When B1 lead sulfide is calculated with HSEsol, the highest phonon at Γ with LO-TO splitting is 227 cm⁻¹ and the LO phonon at Γ is 227 cm⁻¹. As measured, it has a zone-centre LO phonon of 212 cm⁻¹ (cubic).
We ran revPBE+D3 on antimonselite (antimony selenide) and found that its highest phonon at Γ with LO-TO splitting is 215 cm⁻¹.
When NaNO2 [Imm2] is calculated with HSEsol, the highest phonon at Γ with LO-TO splitting is 1501 cm⁻¹.
When KEuGeS<sub>4</sub> [P2<sub>1</sub>] is calculated with BLYP (remark: the same as without the splitting, since it is a metal in BLYP), the highest phonon at Γ with LO-TO splitting is 363 cm⁻¹.
When alpha-cesium chloride is calculated with r2SCAN0, the highest phonon at Γ with LO-TO splitting is 159 cm⁻¹ and the LO phonon at Γ is 159 cm⁻¹. When CsCl (Pm-3m) is measured, the zone-centre LO phonon is 165 cm⁻¹ (CsCl type, infrared reflectivity oscillator fit).
When rock-salt RbCl [Fm-3m] is calculated with r2SCAN+rVV10, the highest phonon at Γ with LO-TO splitting is 178 cm⁻¹ and the LO phonon at Γ is 178 cm⁻¹. In the lab, it shows a zone-centre LO phonon of 171 cm⁻¹.
When hübnerite (manganese tungstate) is calculated with PBE0, the highest phonon at Γ with LO-TO splitting is 915 cm⁻¹.
We ran HSE06 hybrid DFT on layered lithium cobalt oxide and found that its highest phonon at Γ with LO-TO splitting is 738 cm⁻¹.
When zinc-blende copper(I) iodide is calculated with r2SCAN meta-GGA, the highest phonon at Γ with LO-TO splitting is 144 cm⁻¹ and the LO phonon at Γ is 144 cm⁻¹. Experimentally, CuI (F-43m) has a zone-centre LO phonon of 18.6 meV.
When EuPd2Si2 [I4/mmm] is calculated with revPBE (remark: the same as without the splitting, since it is a metal in revPBE), the highest phonon at Γ with LO-TO splitting is 341 cm⁻¹.
When CsCl-type cesium iodide [Pm-3m] is calculated with B3LYP, the highest phonon at Γ with LO-TO splitting is 75.8 cm⁻¹ and the LO phonon at Γ is 75.8 cm⁻¹. In the lab, it shows a zone-centre LO phonon of 85 cm⁻¹ (CsCl type, infrared reflectivity oscillator fit).
We ran r2SCAN+D4 on 1T-titanium diselenide (remark: the same as without the splitting, since it is a metal in r²SCAN+D4) and found that its highest phonon at Γ with LO-TO splitting is 301 cm⁻¹.
We ran HSE06+D3 on scheelite-type calcium molybdate and found that its highest phonon at Γ with LO-TO splitting is 954 cm⁻¹.
When sellaite (magnesium fluoride) is calculated with r2SCAN+D3, the highest phonon at Γ with LO-TO splitting is 632 cm⁻¹.
We ran PBE0 on T′-Nd2CuO4 [I4/mmm] and found that its highest phonon at Γ with LO-TO splitting is 616 cm⁻¹.
We ran revPBE+D3 on tetragonal bismuth oxybromide and found that its highest phonon at Γ with LO-TO splitting is 504 cm⁻¹.
When TmPO4 [I41/amd] is calculated with r2SCAN meta-GGA, the highest phonon at Γ with LO-TO splitting is 1192 cm⁻¹.
We ran PBEsol+U, on the crystal relaxed again in that, with a U of 2.8 eV on Cr on spinel cadmium chromite and found that its highest phonon at Γ with LO-TO splitting is 667 cm⁻¹.
We ran r2SCAN+D3 on rock-salt MgS [Fm-3m] and found that its highest phonon at Γ with LO-TO splitting is 415 cm⁻¹ and its LO phonon at Γ is 415 cm⁻¹. Experiment gives it a zone-centre LO phonon of 430 cm⁻¹ (NaCl type).
We ran B3LYP on chalcopyrite silver gallium sulfide [I-42d] and found that its highest phonon at Γ with LO-TO splitting is 374 cm⁻¹.
When alpha-sodium thioantimonate is calculated with r2SCAN, harmonic, the highest phonon at Γ with LO-TO splitting is 402 cm⁻¹.
When Ag2MoO4 [Fd-3m] is calculated with BLYP, the highest phonon at Γ with LO-TO splitting is 816 cm⁻¹.
When LiV<sub>3</sub>O<sub>8</sub> (lithium trivanadate) [P2<sub>1</sub>/m] is calculated with r2SCAN+rVV10, the highest phonon at Γ with LO-TO splitting is 1067 cm⁻¹.
We ran r2SCAN meta-GGA on wakefieldite (yttrium orthovanadate) and found that its highest phonon at Γ with LO-TO splitting is 969 cm⁻¹.
We ran HSE06+D3 on wurtzite aluminum nitride [P6<sub>3</sub>mc] and found that its highest phonon at Γ with LO-TO splitting is 953 cm⁻¹. In experiments on it, the zone-centre LO phonon is 912 cm⁻¹ (hexagonal, single crystal, E1, infrared spectroscopy).
When diamond-cubic germanium is calculated with DFT-LDA (remark: the same as without the splitting, since it has no polar mode), the highest phonon at Γ with LO-TO splitting is 291 cm⁻¹. Measurements on Ge (Fd-3m) find a zone-centre LO phonon of 9.02 THz (diamond).
We ran DFT (PBE) on rock-salt CrN [Fm-3m] (remark: the same as without the splitting, since it is a metal in PBE) and found that its highest phonon at Γ with LO-TO splitting is 524 cm⁻¹.
We ran HSE06 hybrid DFT on wurtzite gallium nitride and found that its highest phonon at Γ with LO-TO splitting is 753 cm⁻¹. Measurements on it find a zone-centre LO phonon of 741 cm⁻¹ (E1, Raman).
We ran revPBE+D3 on Nb<sub>2</sub>CAs MAX phase (remark: the same as without the splitting, since it is a metal in revPBE+D3) and found that its highest phonon at Γ with LO-TO splitting is 644 cm⁻¹.
We ran PBE+D3 on hexagonal copper(II) sulfide (remark: the same as without the splitting, since it is a metal in PBE+D3) and found that its highest phonon at Γ with LO-TO splitting is 450 cm⁻¹.
When scheelite-type strontium molybdate [I4<sub>1</sub>/a] is calculated with r2SCAN meta-GGA, the highest phonon at Γ with LO-TO splitting is 917 cm⁻¹.
When Li<sub>3</sub>NiCoMnO<sub>6</sub> [C2] is calculated with B3LYP, the highest phonon at Γ with LO-TO splitting is 688 cm⁻¹.